Calculated properties

Crystal  System  Functional  Remark  Intrinsic activation energy (relative to the adsorbed reactant) [eV]  E<sub>TS</sub> relative to the separated reactants [eV]  E<sub>a</sub>,rev (from the adsorbed products) [eV]
OH-covered amorphous SiO<sub>2</sub> (4.1 nm⁻²)  etch step (*O)SiF3 + HCl(g) → *OH + SiClF3(g) (HCl breaking the last Si-O back bond; once the site has reacted with 1 HF), initial first coordination shell of one Si: F at 1.56, 1.57, 1.57 Å and O at 1.59 Å, in-plane cell area 1.45 nm²  ωB97M-V//r2SCAN+rVV10 with a CCSD(T) cluster correction  r2SCAN+rVV10 missed its lab check on barriers; one patch of a glass that a learned potential made; one site of one small amorphous model; the surface is metastable, as it has a lower form  1.49  1.23  1.05